Formula	Space group	Functional	Phonon resistivity ρ$_{ph}$ perpendicular to c at room temperature [μΩ cm]	300 K lattice-scattering resistivity along c [μΩ cm]	Electron-phonon coupling constant λ	Electronic mean free path at room temperature [nm]	measured
CTa$_{2}$	P$\bar{3}$1m	DFT (PBEsol)	33.41	23.02	0.308	6.824	CTa2 (hexagonal): resistivity 80 μΩ cm; TaC0.50 (alloy, β (hexagonal CTa2)): resistivity 80.25 μΩ cm